Computed values

We ran ωB97M-V//ωB97X-D3(BJ) on the dissociation of TaF3(OH)⁻ into TaF2(OH)⁻ and F in the gas phase (remark: not checked against measurements) and found that its energy change on dissociation at 0 K is 6.80 eV.
When the reaction O-H* + Si(nPr)(OMe)3 → O-Si(OMe)3* + C3H8 (first ligand exchange) on α-cristobalite SiO2(101) surface with a single-silanol density of 4.9 nm⁻² (lateral cell area of 1.63 nm²) is calculated with rev-vdW-DF2//r²SCAN+rVV10 (remark: r2SCAN+rVV10 missed its lab check on barriers; a higher saddle may lie on the way), the activation energy with respect to the adsorbed reactant is 2.02 eV, the ΔE_TS with reactants at infinite separation as reference is 0.97 eV and the barrier for the back reaction of the adsorbed products is 2.85 eV.
We ran transition-state theory with Eckart tunneling on PBE0-D3(BJ)//ωB97X-D3(BJ) on the gas-phase oxygen transfer Ir(acac)(CO) + N2O → IrO(acac)(CO) + N2 (acac: acetylacetonate) (remark: the same calculation in ωB97M-V missed its lab check on rates; needs a change of spin, so may be far slower; strong spin-orbit coupling is left out) and found that its common logarithm of the limiting high-pressure second-order rate constant in cm³/(molecule·s) at 100 °C via the singlet pathway is -17.4, its common logarithm of the limiting high-pressure second-order rate constant in cm³/(molecule·s) at 200 °C via the singlet pathway is -16.7, its common logarithm of the limiting high-pressure second-order rate constant in cm³/(molecule·s) at 300 °C via the singlet pathway is -16.2 and its common logarithm of the limiting high-pressure second-order rate constant in cm³/(molecule·s) at 400 °C via the singlet pathway is -15.8.
We ran r²SCAN on an H atom (neighbours Zn at 1.63 Å (which has 3 O), Zn at 2.13 Å (3 O), In at 2.16 Å (5 O); nearest O at 2.63 and 2.78 Å) at an O vacancy holding one H (charge 0; as H on metal; the missing O was bonded to 1 In, 1 Ga and 2 Zn; nearest metals Zn at 1.7 Å, In at 2.1 Å, Ga at 2.3 Å, Zn at 2.4 Å and In at 3.4 Å) in amorphous InGaZnO4 generated with a cooling rate of 270 K/ps (remark: a learned potential made the glass; it may ionize in a larger cell; this form is never the stable one in HSE06) and found that its s-orbital spin population in the atom's PAW sphere is 0.035 electrons.
We ran r²SCAN+rVV10 on Zn/1T-HfS2 monolayer with one upper-face S monovacancy (one Zn atom, no substrate) (at the first-order saddle point of the penetration path) and found that its out-of-plane position relative to the sheet centre plane is -0.34 Å, its Bader charge on the Zn atom is -0.07 e, its Hirshfeld spin population of Zn, N↑ − N↓ is 0.00 Bohr magnetons, its total magnetic moment is 0 Bohr magnetons, its shortest zinc–sulfur distance is 2.37 Å and its shortest zinc–hafnium distance is 2.53 Å.
We ran rev-vdW-DF2 on an adsorbed layer of 1,3-C6H8 on Rh(111) (1.57 nm² cell, chd: 1,3-cyclohexadiene) (remark: a forced packing, past saturation) and found that its Φ(θ = 3.2 nm⁻²) is 3.80 eV and its mean net charge per adsorbate from Bader analysis, coverage 3.2 per nm² is -0.23 e.
We ran PBE0-D3(BJ)//ωB97X-D3(BJ) on the gas-phase dissociative electron attachment e⁻ + AsH2(tBu) → AsH2⁻ + tBu (remark: not checked against measurements) and found that its E_th (thermochemical, 0 K) is 1.11 eV.
When a free-standing (100) film of 6 cation layers cut from antipolar orthorhombic (Pbca) HfO2 (indexed on a 10.0 × 5.2 × 5.0 Å cell, with 1 × (O replaced by 2 F) on each face per 26 Å² cell) is calculated with HSE06 on r²SCAN+rVV10 geometries (remark: not checked against measurements; the k-mesh can miss a band edge), the ionization energy averaged over both surfaces is 9.88 eV, the electron affinity χ (two-surface average) is 3.89 eV and the calculated band gap E_g (counting any surface states) is 6.0 eV.
When C_Si–Cr_i in diamond cubic elemental silicon (#227) (charge 0, spin 2, about Cs symmetry, nucleus: Cr with 1 C at 2.08 Å and 8 Si at 2.39 to 2.95 Å, part of the defect and with the most spin) is calculated with DD-PBE0 on HSE06 geometries, the net unpaired spin inside the atomic Voronoi polyhedron is 3.406 electrons.
When the reaction SbOCl3(g) → SbCl3(g) + O(g) is calculated with r²SCAN-D4//ωB97X-D3(BJ) (remark: not checked against measurements), the D_0 is 2.39 eV.
When Mg_Si–C_i in 4H-carborundum (4H polytype, charge 0, C1 symmetry, local vibrational mode: the highest of 2, mainly a stretch of C-C) is calculated with r²SCAN (remark: the structure may be metastable in r2SCAN), the ¹²C→¹³C isotope shift of the harmonic frequency for the defect's C atom is -33.4 cm-1 and the harmonic isotope shift ν(¹³C) − ν(¹²C) for one C neighbor 1.24 Å from the defect's C is -42.2 cm-1.
When polar orthorhombic (Pca21) Hf0.75Zr0.25O2 with La on 6.25% of the cation sites and compensating vacancies on 1.56% of the O sites (stress-free, one quasi-random Hf23Zr7La2O63 cell) is calculated with r²SCAN, the average low-frequency dielectric constant at constant strain is 23.5, the long-axis (a) static dielectric constant, strain-clamped is 20.9, the clamped static relative permittivity along b is 24.8 and the low-frequency dielectric constant along [001], the polar axis, at constant strain is 24.9.
We ran rev-vdW-DF2 on the reaction Mo(N(CH3)2)4(g) + 3 BH3(g) → Mo(s) + 3 BH2N(CH3)2(g) + HN(CH3)2(g) + H2(g) (remark: this method missed its lab check, putting depositions too far uphill) and found that its ΔE_elec of reaction is -6.68 eV, its reaction free energy at 200 °C with each gas at 1 bar is -6.98 eV, its reaction free energy at 300 °C with each gas at 1 bar is -7.09 eV and its reaction free energy at 400 °C with each gas at 1 bar is -7.19 eV.
We ran r²SCAN + spin-orbit coupling on body-centered cubic columbium (r2SCAN lattice parameters and atomic positions) and found that its average Fermi velocity is 6.92 ×10⁵ m/s.
We ran HSE06 on r²SCAN geometries on a Ga atom (bonded to 4 O at 1.80 to 1.89 Å) (the lower in coupling of 2 such) in In-Ga-O in the amorphous phase (In:Ga at. ratio 1:1) (quenched structure 4, no defects) (remark: such values missed their lab check; a learned potential made the glass) and found that its C_Q (e²qQ/h) of ⁷¹Ga is -16.9 MHz.
When a Zn atom (bonded to 3 O; to 4 O without the defect; 1.60 Å from the defect) at an O vacancy (charge 0; the missing O was bonded to 4 Zn; nearest metals Zn at 1.6 Å, Zn at 1.7 Å, Zn at 1.8 Å, Zn at 1.9 Å and Zn at 2.7 Å) in a-InGaZnO (In:Ga:Zn = 1:3:6) is calculated with r²SCAN (remark: not checked against measurements; a learned potential made the glass; with the core hole its sign may differ), the Zn 1s binding energy shift without final-state effects, relative to the Zn average in the defect-free film is 0.84 eV and the change in the atom's initial-state Zn 1s binding energy on introducing the defect is 1.04 eV.